Simulation summary

With HSE06-D3(BJ)//r2SCAN+rVV10, we obtain for the reaction O-Si(NMe2)3* + NH3 → O-Si(NH2)(NMe2)2* + HNMe2 (co-reactant's ligand exchange; following O-H* + Si(NMe2)4 → O-Si(NMe2)3* + HNMe2; the grafted Si is bonded to one O of the surface) on α-cristobalite SiO2(101) with 4.9 single silanols per nm² (1.63 nm² cell) an E_LUMO of the reacted slab vs. vacuum (any gas-phase product removed) of -0.82 eV.

With HSE06-D3(BJ)//r2SCAN+rVV10, we obtain for the reaction O-H* + Nb(OEt)5 → O-Nb(OEt)4* + EtOH (first ligand exchange) on hydroxylated α-Al₂O₃(0001) with 15.3 bridging OH per nm² (1.37 nm² cell) an E_LUMO of the reacted slab vs. vacuum (any gas-phase product removed) of -1.10 eV.

Calculations on the etch step (*Si)2(*SiH)Si• + CH3Cl(g) → (*Si)2(*SiH)SiCl + CH3(g) (the dangling bond taking Cl from CH3Cl) on Si(100)-(2×1), with one H on each dimer atom (1.18 nm² cell) with HSE06-D3(BJ)//r2SCAN+rVV10 (remark: its k-points omit Γ, so the gap may be too wide) yield an E_LUMO − E_vac of the slab (after the step, any gaseous product desorbed) of -3.61 eV.

With HSE06-D3(BJ)//r2SCAN+rVV10, we obtain for the reaction N-H* + Y(MeCp)3 → N-Y(MeCp)2* + MeCpH (first ligand exchange) on β-Si₃N₄(0001) terminated with 6.0 NH₂ and 6.0 NH groups per nm² (1.50 nm² cell) an E_LUMO of the reacted slab vs. vacuum (any gas-phase product removed) of -1.38 eV.

With r2SCAN+rVV10, we obtain for the etch step (*Ge)(*Si)Si(OH)2 + H2O(g) + H2O(g) → (*Si)Si(OH)3 + *GeH + H2O(g) (H2O breaking the Si-Ge back bond, with a second H2O as the proton's relay; once the site has reacted with 1 H2O) on Si0.5Ge0.5(100)-(2×1), with one H on each dimer atom (at the Si that starts bonded to O at 1.64, O at 1.65, Si at 2.36 and Ge at 2.40 Å, whose 2.40 Å bond breaks, 1.22 nm² cell) (remark: its k-points omit Γ, so the gap may be too wide; one random arrangement of the alloy) an E_LUMO − E_vac of the slab (after the step, any gaseous product desorbed) of -3.37 eV.